DFT results

the reaction CH3C(C)C(CH)CH3* + O* → CH3C(C)C(C)CH3* + OH* on Ru(10-11) by r²SCAN+rVV10//rev-vdW-DF2 (remark: the same calculation in rev-vdW-DF2 missed its lab check) → Ea relative to separately adsorbed reactants 1.44 eV